According to r²SCAN, a (001)-oriented MoNiP surface (Pnma) (10.4 Å film) has an average nearest-neighbour interatomic distance of 2.263 Å, a film thickness (nucleus to nucleus) of 8.897 Å and a shortest nearest-neighbor distance of 2.181 Å.
According to r²SCAN, a (110)-oriented Sc3MnNi2 surface (P4/mmm) (6.6 Å film) has an average nearest-neighbour interatomic distance of 2.657 Å, a film thickness (nucleus to nucleus) of 4.514 Å and a shortest nearest-neighbor distance of 2.511 Å.
At the r²SCAN level, a (10-10)-oriented YNb2B6 surface (P6/mmm) (18.8 Å film) shows an average nearest-neighbour interatomic distance of 2.012 Å, a film thickness (nucleus to nucleus) of 17.36 Å and a shortest nearest-neighbor distance of 1.750 Å.
According to PBEsol, a (11-20) thin film of HfAgZn (about 9 Å thick, with Au for the outermost Ag) has an average nearest-neighbour interatomic distance of 2.709 Å, a geometric thickness (center to center of the outermost atoms) of 7.109 Å and a nearest-neighbor distance between a substituted site and the rest of the film of 2.714 Å.
According to PBEsol, a (311)-oriented VCo3 surface (Pm-3m) (5.2 Å film) (remark: doubtful) has an average nearest-neighbour interatomic distance of 2.368 Å, a film thickness (nucleus to nucleus) of 4.041 Å and a shortest nearest-neighbor distance of 2.326 Å.
At the PBEsol level, a (11-20)-oriented U2SbN2 surface (P-3m1) (7.6 Å film) shows an average nearest-neighbour interatomic distance of 2.335 Å, a film thickness (nucleus to nucleus) of 6.088 Å and a shortest nearest-neighbor distance of 2.125 Å.
According to r²SCAN, a (110)-oriented ZrCoNiSn surface (F-43m) (6.6 Å film) has an average nearest-neighbour interatomic distance of 2.590 Å, a film thickness (nucleus to nucleus) of 4.571 Å and a shortest nearest-neighbor distance of 2.514 Å.
According to HSE06, a (001)-oriented TlHfS2Cl surface (P21/m) (8.4 Å film) has an average nearest-neighbour interatomic distance of 2.561 Å, a film thickness (nucleus to nucleus) of 7.186 Å and a shortest nearest-neighbor distance of 2.359 Å.
At the r²SCAN level, a (100)-oriented NbWGe2Si2 surface (C2/m) (4.1 Å film) shows an average nearest-neighbour interatomic distance of 2.527 Å, a film thickness (nucleus to nucleus) of 3.067 Å and a shortest nearest-neighbor distance of 2.502 Å.
At the r²SCAN level, a (11-20)-oriented Ag6Cu surface (R-3m) (7.1 Å film) shows an average nearest-neighbour interatomic distance of 2.717 Å, a film thickness (nucleus to nucleus) of 5.682 Å and a shortest nearest-neighbor distance of 2.383 Å.
At the r²SCAN level, a (110)-oriented V5Ir4Pt surface (P4/mmm) (7.7 Å film) shows an average nearest-neighbour interatomic distance of 2.568 Å, a film thickness (nucleus to nucleus) of 5.686 Å and a shortest nearest-neighbor distance of 2.478 Å.
At the r²SCAN level, a (10-11)-oriented AgCu2Sn4 surface (R-3m) (3.7 Å film) shows an average nearest-neighbour interatomic distance of 2.630 Å, a film thickness (nucleus to nucleus) of 2.031 Å and a shortest nearest-neighbor distance of 2.600 Å.